{"compound": "Li3 Nb1 S3 Te1", "space_group": "R3m", "system": "+2% biaxial strain in the (0001) plane, other dimensions held", "method": "LDA+SOC", "theoretical smallest direct gap [eV]": 2.233}
{"compound": "Al5 As1 Sb4", "space_group": "R3m", "method": "HSE", "electron effective mass [m_e]": 0.15}